{"compound": "GaB3Sb2P2", "space_group": "Cmm2", "method": "DFT (PBEsol)", "average bond length from Sb to its 4 closest atoms [Å]": 2.324}
{"compound": "InGa4Al3Sb8", "space_group": "Pm", "method": "DFT (PBEsol)", "average bond length from Sb to its 4 closest atoms [Å]": 2.676}
{"compound": "Ga5Sb3PAs", "space_group": "P1", "method": "DFT (PBE)", "average bond length from Sb to its 4 closest atoms [Å]": 2.673}
{"compound": "GaAlSb2", "space_group": "Cm", "method": "DFT (PBEsol)", "average bond length from Sb to its 4 closest atoms [Å]": 2.659}
{"compound": "Al7P3Sb4", "space_group": "C2", "method": "DFT (PBE)", "average bond length from Sb to its 4 closest atoms [Å]": 2.670}
{"compound": "In2Al2As2SbP", "space_group": "Pm", "method": "DFT (PBE)", "average bond length from Sb to its 4 closest atoms [Å]": 2.700, "average bond length from P to its 4 closest atoms [Å]": 2.500}